Simulation summary

| Crystal | Space group | Case | Functional | Remark | Ionization energy [eV] | experiment |
|---|---|---|---|---|---|---|
| HgI2 | - | substitutional cadmium on the mercury site in a sheet, 1 in every 8 substituted | HSEsol | - | 7.03 | - |
| MgCd4O5 | - | (001) film, about 9 Å thick, with Zn for the outermost Cd | HSE06 | - | 6.43 | - |
| Li2KSbSe4 (100) surface | I-42m, No. 121 | 7.0 Å slab | LDA | - | 5.73 | - |
| La2I5 (110) surface | P2_1/m, No. 11 | 7.7 Å slab | HSE06 | doubtful: this k-mesh is coarse for a metal | 4.65 | - |
| ordered In0.5Ga0.5P (11-20) surface | R-3m, No. 166 | 6.0 Å slab | WC | - | 4.66 | - |
| Sn2S3 | - | neutral Sn-on-S antisite (3-fold site) in a sheet, 30-atom cell | HSE06 | doubtful | 5.52 | - |
| ordered PtS1.5Se0.5 | C2/m, No. 12 | two-dimensional structure, 1-layer | r2SCAN+D3(BJ) | - | 6.34 | - |
| OsCrTlO6 (11-20) surface | P312, No. 149 | 7.6 Å slab | HISS | - | 7.34 | - |
| Mn2AlO6 | P-31m | (10-10) surface, 12.2 Å film | HSE06 | - | 7.03 | - |
| Zn2HgS3 (110) surface | P2_1, No. 4 | 3.8 Å slab | LDA | - | 6.09 | - |
| Sr6SeTe5 (010) surface | C2/m, No. 12 | 20.8 Å slab | PBEsol | - | 4.24 | - |
| VLaO4 (001) surface | I4_1/a, No. 88 | 11.9 Å slab | r²SCAN | - | 7.06 | - |
| Cu2O (110) surface | Cmcm, No. 63 | 13.1 Å slab | r²SCAN | - | 5.49 | Cu2O (Pn-3m): ionisation energy = 5.4 eV |
| SnGe3 | Pmm2 | (110) surface, 3.5 Å film, hydrogen-capped | r²SCAN | - | 5.94 | - |
| Sn3GeSSe7 | Cm, No. 8 | two-dimensional structure, 1-layer | PBEsol+D3(BJ) | doubtful | 5.79 | - |
| PbMgS2 (100) surface | C2/m, No. 12 | 14.0 Å slab | r²SCAN | - | 4.47 | - |